* amorphous InGaZnO4 of low density (5.24 g/cm³), O atom (bonded to 1 In, 1 Ga and 1 Zn; to 1 In, 1 Ga and 2 Zn without the defect; 3.37 Å from the defect) at an O vacancy holding two H (charge +2; as one H on metal and a hydroxyl; the missing O was bonded to 2 In and 1 Ga; nearest metals Ga at 1.8 Å, In at 2.3 Å, In at 2.4 Å, Ga at 3.2 Å and In at 3.4 Å): HSE06 on r²SCAN geometries (remark: such values missed their lab check; a learned potential made the glass) C_Q (e²qQ/h) of ¹⁷O 3.84 MHz
* amorphous SiO2 surface model (OH coverage = 4.1 nm⁻²), band of the skeletal bend at CH bonded to two C and Hf (mixed with the skeletal bend at Hf bonded to five C, two N and O; bend of CH bonded to two C and Hf; the higher in wavenumber of 2 such; 2 modes per cell) at the reacting site before the step O-H* + O-Hf(C5H5)(NMe2)2* → (O)2Hf(C5H5)(NMe2)* + HNMe2 (earlier: HfCp(NMe2)3 binds at O-H and loses NMe2 as HNMe2), lateral cell size 1.5 nm²: rev-vdW-DF2 (remark: not checked against measurements; one small patch, and a learned potential made the glass) IR intensity per cell with the field normal to the surface 0.0 km/mol